We ran r²SCAN+rVV10 on Ga replacing As (3-fold site) in As2 Se3 (C2/m) (sublattice concentration 1/12) and found that its a is 13.71 Å, its length of lattice vector b is 3.733 Å, its unit-cell edge length c is 9.607 Å, its mean distance between the dopant and its 3 nearest neighbours is 2.445 Å and its per-atom volume change ΔV/V_0 is 1.162 %. When ordered PbSe₀.₇₅Te₀.₂₅ (Cmmm) is calculated with r2SCAN meta-GGA, the a is 8.853 Å, the length of lattice vector b is 12.55 Å and the unit-cell edge length c is 4.436 Å. When Sb replacing As (next to 1 Al, 1 Ga and 2 In) in Al1 As3 Ga1 In1 (C2) (sublattice concentration 1/18) is calculated with r2SCAN meta-GGA, the a is 5.833 Å, the length of lattice vector b is 17.50 Å, the unit-cell edge length c is 5.854 Å, the mean distance between the dopant and its 4 nearest neighbours is 2.674 Å and the per-atom volume change ΔV/V_0 is 1.346 %. We ran r2SCAN meta-GGA on Mo replacing W in wurtzite-derived Zn₃WN₄ (sublattice concentration 1/4) and found that its a is 6.511 Å, its length of lattice vector b is 5.632 Å, its unit-cell edge length c is 5.305 Å, its mean distance between the dopant and its 4 nearest neighbours is 1.867 Å and its per-atom volume change ΔV/V_0 is -0.165 %. We ran r2SCAN meta-GGA on Cu3 Si1 (C2/m) and found that its a is 5.084 Å, its length of lattice vector b is 5.089 Å and its unit-cell edge length c is 7.612 Å. When Ti replacing Sc in Cu1 Sc1 Se4 Zr1 (Imma) (sublattice concentration 1/4) is calculated with r2SCAN meta-GGA, the a is 7.698 Å, the length of lattice vector b is 7.701 Å, the unit-cell edge length c is 10.87 Å, the mean distance between the dopant and its 6 nearest neighbours is 2.627 Å and the per-atom volume change ΔV/V_0 is -1.201 %. We ran r2SCAN meta-GGA on ordered Mg₀.₇₅Zn₀.₂₅O (P4̄3m) and found that its a is 4.555 Å. When Ca replacing Na in Li1 Na1 O2 Zn1 (P3m1) (sublattice concentration 1/9) is calculated with r2SCAN meta-GGA, the a is 3.299 Å, the unit-cell edge length c is 5.791 Å, the mean distance between the dopant and its 9 nearest neighbours is 2.497 Å and the per-atom volume change ΔV/V_0 is 2.031 %.